DFT results

At the DFT-r2SCAN level, a substitutional Zr impurity at the Ba site in rhombohedral double perovskite TaBiBa2O6 (1 out of 6) shows a substitution energy of 1.53 eV.
At the BEEF-vdW level, a substitutional Ca impurity at the Fe site in FeSi2 (iron silicide) (P4/mmm, no. 123) (1 out of 8) (remark: doubtful) shows a substitution energy of 5.30 eV.
At the DFT-r2SCAN level, F substituting for N (next to 3 Hf, 2 Ti and 1 Zr) in Hf5ZrTi2N4 (P1) (1 in 12) shows a substitution energy of 0.70 eV.
At the DFT-HSE06 level, Co substituting for C in SiC2N4 (Pn-3m) (1 in 16) shows a substitution energy of 4.45 eV.
According to PET-OMat-S (machine-learned potential), a substitutional Ti impurity at the Mo site in 2H-MoTe2 (1 out of 8) (remark: doubtful: it includes the strain energy of another functional's geometry) has a substitution energy of -0.63 eV.
According to DFT-HSE06, a substitutional Zn impurity at the Cd site in CdNa2STe (P3m1, no. 156) (1 out of 9) has a substitution energy of -0.03 eV.
According to r2SCAN+SOC, Zn substituting for Si (3-fold site) in Yb3Si5 (P31m) (1 in 15) (remark: doubtful: it includes the strain energy of another functional's geometry) has a substitution energy of 0.69 eV.
According to SevenNet-0 (machine-learned potential), a substitutional F impurity at the O site (site 1 of 2) in Ir2CuO6 (iridium copper oxide) (P42/mnm, no. 136) (1 out of 24) has a substitution energy of -0.98 eV.
At the PET-MAD-S 1.6 (machine-learned potential) level, Ti substituting for Hf in Hf2Pt9Zn (P4/mmm) (1 in 8) shows a substitution energy of 0.88 eV.
According to PET-OMat-S (machine-learned potential), Cr substituting for Ti in rock-salt TiC (Fm-3m) (1 in 16) has a substitution energy of 2.04 eV.
At the DFT-r2SCAN level, a substitutional Ta impurity at the Sc site (8-fold site) in Y-Sc-Ir compound YSc4Ir5 (P4/mmm, no. 123) (1 out of 16) shows a substitution energy of 1.13 eV.
At the DFT-r2SCAN level, Mo substituting for Ti in B2 TiRu (Pm-3m) (1 in 16) (remark: doubtful) shows a substitution energy of 2.21 eV.
According to DFT-r2SCAN, a substitutional Bi impurity at the Ge site in Hf3Ti2Ge3 (hafnium titanium germanide) (P63/mcm, no. 193) (1 out of 12) has a substitution energy of 2.01 eV.
According to DFT-r2SCAN, a substitutional Mg impurity at the Zn site in Sr-Ca-Zn compound SrCa2Zn2 (P4/mbm, no. 127) (1 out of 12) has a substitution energy of 0.54 eV.
According to DFT-HSE06, a substitutional Se impurity at the As site in Cu3AsS4 (I-42m, no. 121) (1 out of 4) (remark: doubtful: it includes the strain energy of another functional's geometry) has a substitution energy of 2.39 eV.
According to DFT-r2SCAN, a substitutional W impurity at the Mo site in VMo2CrN4 (vanadium molybdenum chromium nitride) (P-6m2, no. 187) (1 out of 8) has a substitution energy of 0.42 eV.
At the DFT-PBEsol level, Pt substituting for Cu in Au3Cu2 (I4/mmm) (1 in 10) shows a substitution energy of 0.14 eV.
According to DFT-HSE06, a substitutional Cl impurity at the F site in PdZnF4 (palladium zinc fluoride) (I-4, no. 82) (1 out of 16) has a substitution energy of 1.49 eV.
According to DFT-PBEsol, Sn substituting for Mg (next to 4 In and 8 Mg) in Mg6InAl (P4/mmm) (1 in 24) has a substitution energy of -0.13 eV.
At the MS1 level, a substitutional Ir impurity at the Ti site in hexagonal TiB2 (1 out of 8) (remark: doubtful: it includes the strain energy of another functional's geometry) shows a substitution energy of 4.64 eV.
At the SevenNet-0 (machine-learned potential) level, a substitutional vanadium impurity at the Cr site in Cr-Cu compound CrCu7 (Fm-3m, no. 225) (1 out of 4) shows a substitution energy of -0.33 eV.
At the DFT-HSE06 level, Ga substituting for Al (13-fold site) in Ti6Ir7Al16 (Fm-3m) (1 in 16) shows a substitution energy of 0.62 eV.
At the r2SCAN-L level, a substitutional As impurity at the O site (site 2 of 3) in n = 2 Ruddlesden–Popper Ti2Sr3O7 (1 out of 14) (remark: doubtful: it includes the strain energy of another functional's geometry) shows a substitution energy of 6.16 eV.
According to DFT-PBEsol, a substitutional Br impurity at the Se site (next to 3 Cr and 1 In) in InCr4CoSe8 (indium chromium cobalt selenide) (I-4m2, no. 119) (1 out of 16) has a substitution energy of 0.28 eV.